Nb2P3 (P-6m2, No. 187) by mBEEF -> heat of formation -0.68 eV/atom
Pd5Hg (Cmmm, No. 65) by r2SCAN+SOC -> heat of formation -0.13 eV/atom
Ga3BNP3 (Cm) by DFT-LDA -> heat of formation -0.28 eV/atom
NaKAuAs (Ama2, No. 40) by SCAN+rVV10 -> heat of formation -0.59 eV/atom
Mn2B (I4/mcm, No. 140) by PET-OMat-S (machine-learned potential) -> heat of formation -0.43 eV/atom [expt.: formation enthalpy -91.6 kJ/mol (tetragonal, 298 K)]
CrCu3 (Fm-3m) by MS-PBEl (remark: not the ground state) -> heat of formation 0.20 eV/atom
AgNCO (Cmcm, No. 63) by r2SCAN+rVV10 (remark: doubtful: it includes the strain energy of another functional's geometry) -> heat of formation 0.34 eV/atom
Ba4La2AlInO2 (I4/mmm) by vdW-DF-C09 -> heat of formation -1.37 eV/atom